First-principles data

ωB97M-V//ωB97X-D3(BJ) run on gaseous Ir(NH2)2⁺, cation of: diamidoiridium (remark: a ground state's spin is unsure) finished: GS spin multiplicity = 3
ωB97M-V//ωB97X-D3(BJ) run on gaseous OsF, name: osmium monofluoride finished: GS spin multiplicity = 4
ωB97M-V//ωB97X-D3(BJ) run on gaseous Ru(C4H6), name: (butadiene)ruthenium finished: GS spin multiplicity = 1
ωB97M-V//ωB97X-D3(BJ) run on gaseous TaCl2Br⁻, anion of: bromodichlorotantalum finished: GS spin multiplicity = 4
ωB97M-V//ωB97X-D3(BJ) run on gaseous Ta(NtBu)Cl⁻, anion of: (tert-butylimido)chlorotantalum finished: GS spin multiplicity = 2
ωB97M-V//ωB97X-D3(BJ) run on gaseous Y(iPr-fmd)2⁺, cation of: bis(N,N'-diisopropylformamidinato)yttrium finished: GS spin multiplicity = 1
ωB97M-V//ωB97X-D3(BJ) run on gaseous MoOBr⁻, anion of: bromooxomolybdenum (remark: a ground state's spin is unsure) finished: GS spin multiplicity = 3
ωB97M-V//ωB97X-D3(BJ) run on gaseous TaCl2(OH)⁻, anion of: dichloro(hydroxo)tantalum finished: GS spin multiplicity = 2
ωB97M-V//ωB97X-D3(BJ) run on gaseous ZrCpF⁺, cation of: (cyclopentadienyl)fluorozirconium finished: GS spin multiplicity = 2
ωB97M-V//PBE0-D3(BJ) run on gaseous IrH(PF3)4 finished: multiplicity of the most stable spin state = 1
ωB97M-V//ωB97X-D3(BJ) run on gaseous InMe(NMe2)⁺, cation of: (dimethylamido)(methyl)indium finished: GS spin multiplicity = 1
ωB97M-V//ωB97X-D3(BJ) run on gaseous Ni(OH)2⁻, anion of: dihydroxonickel finished: GS spin multiplicity = 2
ωB97M-V//ωB97X-D3(BJ) run on gaseous P(NMe2)2⁺, cation of: bis(dimethylamido)phosphorus finished: GS spin multiplicity = 1
ωB97M-V//PBE0-D3(BJ) run on gaseous Ir(iPr-fmd)3, iPr-fmd: N,N'-diisopropylformamidinato finished: multiplicity of the most stable spin state = 1
ωB97M-V//ωB97X-D3(BJ) run on gaseous RuCpMe(CO)⁺, cation of: carbonyl(cyclopentadienyl)(methyl)ruthenium finished: GS spin multiplicity = 2
ωB97M-V//ωB97X-D3(BJ) run on gaseous MoCp2(NH2)2, name: diamidobis(cyclopentadienyl)molybdenum finished: GS spin multiplicity = 1